| Compound | Functional | log₁₀ of the free-hole density nh in cm⁻³ | Acceptor transition level relative to the VBM [eV] | Supersaturation Δμ [eV] |
|---|---|---|---|---|
| 700 °C-grown Si with 10^19.15/cm³ B doping and 10^19.1/cm³ As co-doping | VASP (PBEsol with hybrid band edges) | 18.19 | 0.0274 | 0.0358 |